Computed values

SnCdSbAs (Cc, no. 9) / r2SCAN+rVV10 / mean Bader basin volume V$_{Bader}$ of Cd 24.9 Å^3 / mean Bader basin volume V$_{Bader}$ of Sn 27.9 Å^3 / mean Bader basin volume V$_{Bader}$ of Sb 39.2 Å^3 / mean Bader basin volume V$_{Bader}$ of As 32.2 Å^3
AlZn$_2$CaSi (Imm2, no. 44) / r2SCAN meta-GGA / mean Bader basin volume V$_{Bader}$ of Ca 13.9 Å^3 / mean Bader basin volume V$_{Bader}$ of Zn 19.4 Å^3 / mean Bader basin volume V$_{Bader}$ of Al 11.3 Å^3 / mean Bader basin volume V$_{Bader}$ of Si 27.1 Å^3